Calculated properties

1. Ba3InRh2O9 (P63/mmc): r2SCAN electrons per atom (filled shells, Ba 5p) 5.9, band centre from the valence band top (filled shells, Ba 5p) -11.42 eV, electrons per atom (filled shells, In 5s) 0.5, band centre from the valence band top (filled shells, In 5s) -6.63 eV, electrons per atom (filled shells, In 5p) 0.7, band centre from the valence band top (filled shells, In 5p) -4.50 eV
2. PrCoGa (Pnma): r2SCAN formation energy -0.37 eV/atom
3. La₅AgSn₃ (P6₃/mcm): r2SCAN site moments (Sn) -0.06 μB
4. ScRu4Sn3 (I4/mmm): r2SCAN plasma frequency 4.08 eV, rms Fermi velocity 7.46 ×10⁵ m/s, resistivity times mean free path 22.3 ×10⁻¹⁶ Ω m², lowest plasma frequency 3.62 eV, highest plasma frequency 4.29 eV, resistivity times mean free path along best axis 20.2 ×10⁻¹⁶ Ω m²
5. SrAgZnF₆ (C2/c): r2SCAN net magnetic moment 0.00 μB/atom
6. C7H9ClO3 (P21): r2SCAN + SOC valence spin splitting 0.00 meV, conduction spin splitting 0.00 meV
7. ThBe₁₃ (Fm-3c): r2SCAN bulk modulus 119 GPa
8. Rh₄ZnAl₃ (I4/mmm): r2SCAN field gradient Vzz (Rh) -1.09 ×10²¹ V/m², field gradient's asymmetry (Rh) 0.89, field gradient Vzz (Zn) 0.03 ×10²¹ V/m²